Simulation summary

At the PET-OMat-S (machine-learned potential) level, the (11$\bar{2}$0) surface of Zn$_{3}$S$_{2}$Se in P3m1, No. 156 (5.8 Å film) shows a surface formation energy of 0.39 J m-2. According to PET-OMat-S (machine-learned potential), the (001) surface of CrB-type CaSi (7.7 Å film) has a surface formation energy of 0.84 J m-2.